Calculated properties

CaSnTe2 (R-3m)
functional: DFT-LDA
electron effective mass: 0.18 m_e

Sr2SbBr (R-3m)
functional: GGA-PBEsol
remark: doubtful
electron effective mass: 0.22 m_e

Cs2Ba2AsSb (P4mm)
functional: r2SCAN meta-GGA
mean electronic relative permittivity: 5.873
long-wavelength refractive index (mean over directions): 2.423

palladium trifluoride (R-3c, rhombohedral)
functional: GGA-PBEsol
calculated band gap: 0.00 eV